r2SCAN predicts that L21 Mn$_{2}$TiAl has a D$_{calc}$ of 5.72 g cm⁻³, an E$_{compound}$ − E$_{competing}$ phases of -10 meV/atom, a cohesive energy per atom of 3.98 eV per atom and an electronic density of states at the Fermi level N(E$_{F}$) of 0.47 per eV per atom.
r2SCAN gives Sr$_{2}$Mg$_{3}$O$_{5}$ [Cmcm] a ΔH$_{f}$ of -2.90 eV per atom.
r²SCAN+U gives CaAg$_{2}$VO$_{4}$ [P4$_{2}$/mcm] a ΔH$_{f}$ of -1.74 eV per atom.
When ZrO2 (phase not stated) is measured, the density is 5.8 g/cm³ (fused material). PBEsol gives antipolar orthorhombic ZrO$_{2}$ a D$_{calc}$ of 6.12 g cm⁻³ and an E$_{compound}$ − E$_{competing}$ phases of 14 meV/atom.